Computed values

With r2SCAN+rVV10, we obtain for the band of the symmetric C-H stretch of CH2 bonded to C and N (the lower in wavenumber of 2 such; one mode per cell) at the reacting site after the step Hf(NEtMe)4 → Hf(NEtMe)3* + NEtMe* on bare α-quartz SiO2(0001), closed by siloxane bridges (supercell cross-section 1.4 nm²) (remark: the product may have lower forms) an avg. bond length (stretching bonds) of 1.103 Å and a bond-projected interatomic force constant in Cartesian coordinates of 27.1 eV/Å².

With r2SCAN+rVV10, we obtain for the band of the Si-H stretch of SiH bonded to three Si (one mode per cell) at the reacting site after the step SiHCl3(g) → SiCl3* + H* (at the two atoms of one dimer (bare Si and bare Si)) on clean Si(001)-2×1 (2.4 nm² cell) (remark: the product may have lower forms) an avg. bond length (stretching bonds) of 1.491 Å and a bond-projected interatomic force constant in Cartesian coordinates of 16.3 eV/Å².